| Crystal | System | Theory | Remark | Em (10 Å, from lowest-energy site) [eV] |
|---|---|---|---|---|
| single Ir impurity in organosilicate low-k glass (SiCOH) with one methyl group for each three Si | +1 charge state, average over supercells | PBEsol on r2SCAN geometries | not checked against measurements; the glass is a bond-switching model; a saddle is unconfirmed; a lower path may be missing; an electronic state is unsure | 4.24 |
| extra Ag atom in amorphous SiOₓ with x = 1.5 | +1 charge state, average over supercells | DD-PBE0 on r2SCAN geometries | not checked against measurements; the glass is a bond-switching model | 0.32 |
| Ti atom dissolved interstitially in amorphous LaAlO3 | +4 charge state, average over supercells | DD-PBE0 on r2SCAN geometries | not checked against measurements; a learned potential made the glass; a lower path may be missing | 4.24 |
| Ca atom dissolved interstitially in amorphous Ta3N5 | +2 charge state, average over supercells | PBEsol on r2SCAN geometries | not checked against measurements; a learned potential made the glass; a lower path may be missing | 4.48 |
| Co atom dissolved interstitially in amorphous ZnSnO3 | +2 charge state, average over supercells | PBEsol on r2SCAN geometries | not checked against measurements; a learned potential made the glass; an electronic state is unsure; charge or spin leaves the guest in some cells | 2.21 |
| an extra Sc atom in porous organosilicate glass (SiCOH) with two methyl groups to three Si | charge +1, mean over cells | HSE06 on r2SCAN geometries | not checked against measurements; the glass is a bond-switching model; a lower path may be missing; a saddle is unconfirmed | 3.13 |
| Mo atom dissolved interstitially in amorphous Ge2As3Se5 | 0 charge state, average over supercells | r2SCAN+rVV10 on r2SCAN geometries | not checked against measurements; a learned potential made the glass; charge or spin leaves the guest in some cells; the guest binds to a flaw of the glass in some cells; a lower path may be missing; a saddle is unconfirmed | 2.39 |
| extra Ba atom in porous organosilicate glass (SiCOH) with two methyl groups to three Si | +2 charge state, average over supercells | HSE06 on r2SCAN geometries | not checked against measurements; the glass is a bond-switching model | 1.34 |
| tantalum interstitial in methylated silica glass (SiCOH) with two methyls per three silicon atoms | 0 charge state, average over supercells | HSE06 on r2SCAN geometries | not checked against measurements; the glass is a bond-switching model; charge or spin leaves the guest in some cells; a saddle is unconfirmed; a lower path may be missing; an electronic state is unsure | 5.76 |
| interstitial Ni in a bond-switching model of normal-density amorphous SiO2 | +1 charge state, average over supercells | DD-PBE0 on r2SCAN geometries | not checked against measurements; the glass is a bond-switching model | 0.84 |
| Ni atom dissolved interstitially in amorphous SrTiO3 | 0 charge state, average over supercells | DD-PBE0 on r2SCAN geometries | not checked against measurements; a learned potential made the glass; an electronic state is unsure | 1.79 |
| Nb atom dissolved interstitially in amorphous Si3N4 | 0 charge state, average over supercells | PBEsol on r2SCAN geometries | not checked against measurements; a learned potential made the glass; an electronic state is unsure; the guest binds to a flaw of the glass in some cells; a lower path may be missing | 4.48 |
| Al atom dissolved interstitially in amorphous Ge2As3Se5 | +1 charge state, average over supercells | PBEsol on r2SCAN geometries | not checked against measurements; a learned potential made the glass; a saddle is unconfirmed; the guest binds to a flaw of the glass in some cells; a lower path may be missing | 2.46 |
| an extra Ni atom in amorphous SiOₓ with x = 1.75 | charge 0, mean over cells | r2SCAN+rVV10 on r2SCAN geometries | not checked against measurements; the glass is a bond-switching model | 2.44 |
| In atom dissolved interstitially in amorphous Zn2SiO4 | +3 charge state, average over supercells | HSE06 on r2SCAN geometries | not checked against measurements; a learned potential made the glass; a lower path may be missing | 3.09 |
| Ga atom dissolved interstitially in amorphous WO3 | +3 charge state, average over supercells | HSE06 on r2SCAN geometries | not checked against measurements; a learned potential made the glass; a saddle is unconfirmed; a lower path may be missing | 2.46 |